Calculated properties

## orthorhombic Ni₂GeSi (space group Pmm2), (110) facet, 9.0 Å thin film
MACE-MPA-0 (machine-learned potential) results
surface formation energy: 0.80 J/m2